Formula  Symmetry  Theory  Anisotropic Eliashberg Tc (r2SCAN) [K]
Th2NiC2  I4/mmm  anisotropic Eliashberg theory in r²SCAN  0.0
Pr2IrPt3  R-3m  anisotropic Eliashberg theory in r²SCAN  3.1
MgPd2  Pnma  anisotropic Eliashberg theory in r²SCAN  0.0
La3Pd7Ge4  C2/m  anisotropic Eliashberg theory in r²SCAN  0.9